We ran optB88-vdW on a (110) slab of RhLaP (space group I4_1md) (5.8 Å thick) and found that its electron work function is 3.58 eV.
We ran r2SCAN on a (010) slab of AuLiP2 (space group C2/m) (8.0 Å thick) and found that its electron work function is 4.89 eV.
When a (010) slab of Pd2Y7S2 (space group Imm2) (22.3 Å thick) is calculated with r2SCAN, the electron work function is 3.62 eV.
When a (100) slab of PdBaSi3 (space group I4mm) (4.4 Å thick) is calculated with HISS, the electron work function is 3.46 eV.
We ran r2SCAN on a (110) slab of Al5Ni2RhRu2 (space group P4mm) (8.4 Å thick) and found that its electron work function is 4.81 eV.
We ran SOGGA on a (100)-oriented slab of In2Te (thickness t ≈ 9 Å) (remark: doubtful) and found that its electron work function is 4.05 eV.
When a (001) slab of Mo5WTa6 (space group Immm) (20.3 Å thick) is calculated with BEEF-vdW, the electron work function is 4.78 eV.
We ran r2SCAN on a (100) slab of Pt2BaAs2 (space group I4/mmm) (4.5 Å thick) and found that its electron work function is 3.64 eV.